Calculated properties

Formula, Theory, Remark, Result
[1-10] symmetric tilt grain boundary Σ9(221) in fcc aluminum, DFT (r2SCAN), this method missed its lab check, grain boundary energy 0.585 J/m²; excess volume per area 0.42 Å
the Σ51 (772)[1-10] symmetric tilt grain boundary in bcc Ta, DFT (PBEsol), the same calculation in r2SCAN missed its lab check; may depend on the cell's size, grain boundary energy 1.341 J/m²
twin boundary on the (323) plane of β-Sn, DFT (PBEsol), the same calculation in r2SCAN missed its lab check; a lower structure may exist; may depend on the cell's size; the boundary is a wide layer; sensitive to the k-points, grain boundary energy 0.354 J/m²
the Σ9 (221)[1-10] symmetric tilt grain boundary in diamond-cubic C, RPA, not checked against measurements; a coarse k-mesh, grain boundary energy 1.317 J/m²
Σ5 (310)[001] symmetric tilt grain boundary in rock-salt TiC, DFT (PBEsol), not checked against measurements, grain boundary energy 2.625 J/m²
the (22-43)[1-100] symmetric tilt grain boundary in hcp Ti, RPBE, the same calculation in r2SCAN missed its lab check; the boundary is a wide layer, grain boundary energy 0.643 J/m²
Σ3 (552)/(112)[1-10] asymmetric tilt grain boundary in fcc Cu, RPBE, the same calculation in r2SCAN missed its lab check, grain boundary energy 0.257 J/m²
Σ97 (5 5 12)[1-10] symmetric tilt grain boundary in bcc W, DFT (r2SCAN), this method missed its lab check, grain boundary energy 2.148 J/m²; excess volume per area 0.25 Å
the asymmetric 50.1° grain boundary (2 -3 0)/(-2 8 -7) (Σ39) in CsCl-type RhAl, DFT (r2SCAN), not checked against measurements, grain boundary energy 1.74 J/m²
the Σ27 (552)[1-10] symmetric tilt grain boundary in CsCl-type IrAl, DFT (r2SCAN), not checked against measurements; a lower structure may exist, grain boundary energy 1.556 J/m²; excess volume per area 0.54 Å
Σ3 (111)[1-10] symmetric tilt grain boundary in CsCl-type NiAl, DFT (PBEsol), not checked against measurements, grain boundary energy 0.748 J/m²
"Au (fcc) symmetric tilt GB (Σ83, plane (735), axis [11-2])", DFT (PBEsol), the same calculation in r2SCAN missed its lab check, grain boundary energy 0.514 J/m²